compound  space group  functional  spontaneous polarization [μC/cm2]
KNaSn₂O₃  Cm, #8  PBEsol, at 0 K, by one route  8.8
MoO3·H2O  P21  r²SCAN, at 0 K, by one route  35.4